Calculated properties

At the transition-state theory on r2SCAN+rVV10 level, the reaction HfCl4 → HfCl4* (between the inhibitors) at a full inhibitor layer of (dimethylamino)trimethylsilane (bound by SiMe3(NMe2) → SiC5H14N* + ½ H2; 2.2 per nm²) on clean Ru(101̄0) (0.92 nm² periodic slab, gas held at 10 Pa) (remark: not checked against measurements; from a constrained structure, not a true saddle; r2SCAN+rVV10's magnetism here may be an artefact; the top may be a constrained point on the way into the layer; with estimated vibrations) shows a log10 of the net rate per site in s⁻¹, ignoring competing reactions (150 °C) of 4.0, a log10 of the net rate per site in s⁻¹, ignoring competing reactions (250 °C) of 3.5 and a log10 of the net rate per site in s⁻¹, ignoring competing reactions (350 °C) of 2.9.